{"formula": "Sn(NMe2)4 adsorbed on bare Ge(100), with buckled dimers (p(2×2))", "case": "undissociated, 0.78 molecules/nm²", "xc": "rev-vdW-DF2//r2SCAN+rVV10", "remark": "the same calculation in r2SCAN+rVV10 missed its lab check; at best metastable, as a reacted form is lower in r2SCAN+rVV10", "adsorption energy (negative if bound) [eV]": -2.15}
{"formula": "(2,4-dimethylpentadienyl)(ethylcyclopentadienyl)ruthenium adsorbed on Si(100)-(2×1), with one Cl on each dimer atom", "case": "undissociated, 0.85 molecules/nm²", "xc": "rev-vdW-DF2//r2SCAN+rVV10", "remark": "not checked against measurements; the gap nearly closes, so it's sensitive to the cell and method", "adsorption energy (negative if bound) [eV]": -0.60}
{"formula": "MeOH adsorbed on bare GaN(10-10)", "case": "coverage 1.01 per nm², intact", "xc": "HSE06-D3//r2SCAN+rVV10", "remark": "not checked against measurements; at best metastable, as a reacted form is lower in r2SCAN+rVV10", "adsorption energy (negative if bound) [eV]": -1.18}
{"formula": "thiophene adsorbed on bare RuO2(110)", "case": "undissociated, 0.85 molecules/nm²", "xc": "vdW-DF2", "remark": "the same calculation in r2SCAN+rVV10 missed its lab check", "adsorption energy (negative if bound) [eV]": -1.14}
{"formula": "SiH(NMe2)3 adsorbed on hydroxylated α-Al2O3(0001), with 15.3 bridging OH per nm²", "case": "coverage 0.73 per nm², intact", "xc": "r2SCAN+rVV10", "remark": "not checked against measurements", "adsorption energy (negative if bound) [eV]": -0.87}
{"formula": "atomic F adsorbed on the clean RuAl(110) surface", "case": "at an adsorbate coverage of 1.00 per square nanometre", "xc": "r2SCAN+rVV10", "remark": "this method missed its lab check", "adsorption energy (negative if bound) [eV]": -4.63, "adsorption energy (against half a free F2 molecule) [eV]": -3.77}
{"formula": "CH3CCH on Co/Si-terminated CoSi2(110)", "xc": "RPBE//rev-vdW-DF2", "remark": "the same calculation in rev-vdW-DF2 missed its lab check", "adsorption energy (negative if bound) [eV]": -1.69, "formation energy (against CH4(g) and H2(g)) [eV]": 3.27}
{"formula": "SiH2I2 on Mo(110) bearing a (2×1) half layer of O at threefold sites", "case": "undissociated, 0.89 molecules/nm²", "xc": "r2SCAN+rVV10", "remark": "not checked against measurements; at best metastable, as a reacted form is lower in r2SCAN+rVV10", "adsorption energy (negative if bound) [eV]": -0.90}
{"formula": "AlMe2Cl adsorbed on hydroxylated monoclinic HfO2(-111), with 2.3 terminal OH, 2.3 bridging OH and 2.3 H2O per nm²", "case": "undissociated, 0.76 molecules/nm²", "xc": "RPA+rSE@PBEsol//r2SCAN+rVV10", "remark": "not checked against measurements; counts from the monomer, though the vapour can be largely dimers; a bond of the surface opens", "adsorption energy (negative if bound) [eV]": -2.13}
{"formula": "aniline adsorbed on α-quartz SiO2(0001) with 9.7 geminal silanols per nm²", "case": "undissociated, 0.70 molecules/nm²", "xc": "RPA+rSE@PBEsol//r2SCAN+rVV10", "remark": "the same calculation in CCSD(T)-corrected RPA+rSE missed its lab check", "adsorption energy (negative if bound) [eV]": -0.60}
{"formula": "Al(C2H5)2(dmap) adsorbed on Al/Ni-terminated NiAl(110)", "case": "dmap: 1-dimethylamino-2-propoxide", "xc": "RPBE//rev-vdW-DF2", "remark": "the same calculation in rev-vdW-DF2 missed its lab check", "adsorption energy (negative if bound) [eV]": 0.26, "formation energy (against Al(s), CH4(g), H2O(g), NH3(g) and H2(g)) [eV]": 8.03}
{"formula": "CH3Cl adsorbate on Rh(211)", "xc": "rev-vdW-DF2", "remark": "this method missed its lab check", "adsorption energy (negative if bound) [eV]": -0.86, "formation energy (against CH4(g), HCl(g) and H2(g)) [eV]": -0.02}
{"formula": "HF adsorbate on NH2/NH-terminated β-Si3N4(10-10) (4.5 NH2 nm⁻², 4.5 NH nm⁻²)", "case": "undissociated, 0.76 molecules/nm²", "xc": "RPA@PBEsol//r2SCAN+rVV10", "remark": "not checked against measurements", "adsorption energy (negative if bound) [eV]": -0.62}
{"formula": "CH3Cl adsorbate on Ir(111)", "xc": "RPBE//rev-vdW-DF2", "remark": "the same calculation in rev-vdW-DF2 missed its lab check", "adsorption energy (negative if bound) [eV]": 0.13, "formation energy (against CH4(g), HCl(g) and H2(g)) [eV]": 1.07}
{"formula": "CH3CHCH2 on the Si-terminated C49-TiSi2(021) surface (a < c < b)", "xc": "optB88-vdW//rev-vdW-DF2", "remark": "the same calculation in rev-vdW-DF2 missed its lab check", "adsorption energy (negative if bound) [eV]": -1.09, "formation energy (against CH4(g) and H2(g)) [eV]": 1.71}
{"formula": "atomic N on the bare surface of amorphous InGaZnO4", "case": "at an adsorbate coverage of 0.86 per square nanometre", "xc": "rev-vdW-DF2//r2SCAN+rVV10", "remark": "not checked against measurements; one small patch, and a learned potential made the glass; a bond of the surface opens", "adsorption energy (negative if bound) [eV]": -2.71, "adsorption energy (against half a free N2 molecule) [eV]": 2.44}